DFT results

Formula, Symmetry, Case, Functional, Result
monoclinic Zn2Si2Bi3Sb, "C2, No. 5", -, DFT (LDA), average volume per atom 29.0 A^3/atom
Mn6CAs2, P-31m, at 10 GPa, DFT (LDA), theoretical bandgap 0.00 eV
monoclinic WCo2, "C2/m, No. 12", P = 3 GPa, HISS, density of states within about 0.2 eV of the Fermi energy 0.515 states/eV per atom
TiAl3-type Pd3In, "I4/mmm, No. 139", shear strain of +3.6% between the [100] and [001] directions, PET-OMat-S (machine-learned potential), strain energy per atom 4.927 meV/atom; shear stress component 2.658 GPa
orthorhombic ZrTe3Se, "Ama2, No. 40", -, DFT (PBEsol), density of states within about 0.2 eV of the Fermi energy 0.302 states/eV per atom; Voigt–Reuss–Hill shear modulus 25.04 GPa; isotropic Young's modulus in the Voigt–Reuss–Hill (VRH) scheme 58.85 GPa; Poisson's ratio (Hill) 0.175; v_L (polycrystal) 3.140 km/s; polycrystalline transverse sound velocity 1.971 km/s
triclinic Cd4ZnHgS6, "P1, No. 1", -, DFT (r2SCAN), average volume per atom 24.5 A^3/atom
BaZnGa2In, I-4m2, -, DFT (PBEsol), density of states within about 0.2 eV of the Fermi energy 0.311 states/eV per atom
In4GaAlN3As3, Cm, at 5 GPa, DFT (r2SCAN), theoretical bandgap 0.00 eV